Simulation summary

We ran HSE06 on MgCN2 in P6_3/mmc, #194 (+1.5% shear strain between [1-100] and [11-20]) and found that its calculated band gap is 4.90 eV.
When Pb4HgSTe4 in R3m, #160 is calculated with LDA (remark: doubtful: the gap is so narrow that the bands may be crossed or inverted), the calculated band gap is 0.10 eV.